LiLuRh [Pnma] by DFT-PBE -> energy of formation -0.53 eV/atom
LiCoBe4 [F-43m, #216], no spin by DFT-r2SCAN -> density 3.22 g/cm³, cohesive energy 3.56 eV/atom, states at Fermi level 0.732 per eV per atom